HSE06@PBE gives a sheet of Sn2PtS3Se3 (Cm) (1 layer) (remark: doubtful) an electron affinity (EA) of 4.50 eV.
HSE06@PBE gives the (010) surface of Ga2AlAs3 (#36) (10.4 Å thick) an electron affinity (EA) of 3.49 eV.
HSE06@PBE gives the (010) surface of ordered Ga0.5Al0.5Sb (#26) (7.5 Å thick) an electron affinity (EA) of 3.68 eV.
HSE06@PBE predicts that the (110) surface of ZnCa4O5 (#87) (21.1 Å thick) has an electron affinity (EA) of 1.17 eV.
GGA-PBE predicts that the (100) surface of monoclinic AlGaO3 (17.9 Å thick) has an electron affinity (EA) of 3.97 eV.
rev-vdW-DF2 gives an isolated sheet of Bi2Te3 (#166) (3L) an electron affinity (EA) of 4.65 eV. When Bi2Te3 (R-3m) is measured, the electron affinity is 5.2 eV.
GGA-PBEsol predicts that the (100) surface of Bi2NbVO8 (I-4m2) (3.7 Å film) has an electron affinity (EA) of 4.03 eV.
RPBE gives the (100) surface of ordered In0.5Ga0.5N (#31) (5.0 Å thick) an electron affinity (EA) of 4.24 eV.
BLYP+D3(BJ) predicts that the (010) surface of Ga3As2Sb (Imm2) (18.5 Å film) has an electron affinity (EA) of 3.72 eV.
GGA-PBEsol predicts that a (110) film of InSb (about 9 Å thick) has an electron affinity (EA) of 3.85 eV.
HSE06@PBE gives an isolated sheet of HgPSe3 (#15) (2L) an electron affinity (EA) of 4.22 eV.
GGA-PBEsol predicts that the (100) surface of VScSr2O6 (#87) (5.5 Å thick) has an electron affinity (EA) of 3.60 eV.
HSE06@PBE predicts that an isolated sheet of MgP2SnS6 (#5) (thickness 1 layer) has an electron affinity (EA) of 3.48 eV.
PBE+D4 predicts that the (110) surface of CuPN2 (I-42d) (4.6 Å film) has an electron affinity (EA) of 4.13 eV.
r²SCAN predicts that the (11-20) surface of ordered In0.5Ga0.5As (#156) (4.1 Å thick) has an electron affinity (EA) of 3.59 eV.
r²SCAN gives the (11-20) surface of InAlPAs (R3m) (4.1 Å film) an electron affinity (EA) of 3.61 eV.